Calculated properties

[AM05] B2NAs [Pm], +4.5% shear strain between [001] and [010]: electronic density of states near the Fermi level (within about 0.4 eV) = 0.122 states/eV per atom
[PBEsol] hexagonal TaNbC2 [P-6], biaxial ε∥ = -2%, (10-10) plane: electronic density of states near the Fermi level (within about 0.4 eV) = 0.589 states/eV per atom, energy difference ΔE with respect to the unstrained lattice = 10.87 meV per atom, mean in-plane stress σ∥ (positive = tensile) = -5.006 GPa